Simulation summary

| compound | symmetry | case | functional | remark | result |
|---|---|---|---|---|---|
| JBW-type silicon(IV) oxide | - | F atom occupying an O lattice site (site 2 of 4), 1 of 24 replaced | SevenNet-l3i5 (machine-learned potential) | doubtful: the cell's symmetry or starting geometry may have kept it from a lower structure | substitution energy 1.86 eV |
| Ga₂TeS | - | 2D sheet | PET-MAD-S 1.6+D3(BJ) (machine-learned potential) | - | ω_max(Γ) of the simulation cell 333.9 cm⁻¹ |
| Ta4AlC3 | P63/mmc | Ag substituting for Al, 16.7% Ag | rev-vdW-DF2 | - | mean density of states in a window of roughly ±0.4 eV centred on EF 0.261 states/eV per atom |
| AlZnMg₆ | C2/m, monoclinic | neutral Mg monovacancy (next to 2 Al, 8 Mg and 2 Zn), calculated in a cell of 32 atoms | DFT (r2SCAN) | - | mean density of states in a window of roughly ±0.4 eV centred on EF 0.364 states/eV per atom |
| In2S3 | - | As substituting for S (site 3 of 3) in a sheet, 1 in 12 | DFT-PBEsol | doubtful | E_vac − E_CBM 5.71 eV |
| CdCo₃N | Pm3̄m, cubic | O atom occupying a N lattice site, 1 of 7 replaced | DFT (r2SCAN) | doubtful: the cells may differ in a second way, such as a distortion that only some of them made, so their differences needn't come from the stated change | relative change in volume per atom 1.590 % |
| In4AlSb5 | I-4m2 | (100) surface, 4.6 Å film | DFT (r2SCAN) | - | E_vac − E_CBM 3.72 eV |
| Rh₃YP | I4mm, tetragonal | Ag atom occupying a Rh lattice site (12-fold site), 1 of 15 replaced | hybrid DFT (HSE06) | - | mean density of states in a window of roughly ±0.4 eV centred on EF 0.300 states/eV per atom |
| Ir₂LaGeSi | I4mm, tetragonal | (100) surface, 16.5 Å thick film | r2SCAN+SOC | - | work function 4.16 eV |
| BaCoO2 | P3121 | neutral H interstitial, 36-atom cell | vdW-DF-C09 | - | total spin moment ms of the cell 26 Bohr magnetons; maximum site-projected spin moment 2.475 Bohr magnetons |
| RuNi₃Ir₁₂ | Immm, orthorhombic | - | DFT-PBEsol | - | mean density of states in a window of roughly ±0.4 eV centred on EF 1.135 states/eV per atom; E_mix (ref. Ir₃Ni and Ir₃Ru, both I4/mmm) 5.975 meV/atom |
| Au₂RhY | I4̄m2, tetragonal | - | TM | - | computed band gap 0.00 eV |